{"formula": "first intermediate in the aqueous cleavage of the Si-N bond of Si(NH2)3-NHSiH3 (a cluster model of silicon nitride) by OH⁻ with N(CH3)4⁺", "case": "3 further explicit waters, etchant at 1 mol/L, its parts already together, associative path; at this point: adduct", "xc": "B3LYP-D4/C-PCM", "Si-N distance (bond to the leaving group) [Å]": 1.765, "Si-O distance (new bond) [Å]": 1.827, "angle between the new bond and the bond to the leaving group [degrees]": 89}